Simulation summary

| Compound | Case | Functional | Remark | Stable charge state q at E_F = E_V (4H-SiC) [e] | Stable charge state at the CBM of 4H-SiC [e] |
|---|---|---|---|---|---|
| Si-site vacancy close to the SiO2/4H-SiC interface, model 3 with SiO2 on both polar faces | SiO2 on Si-face 4H-SiC(0001), interface 1, 3.2 Å deep in the 4H-SiC, site with 4 C neighbours | DFT-HSE06 | one site in one model; shallow levels aren't counted; the defect moves or rebonds away from this site; a broken-symmetry spin state | 2 | -3 |